Computed values

Sc5AgSe4S4 (Imm2) | r²SCAN | mean atomic volume: 23.6 Å3/atom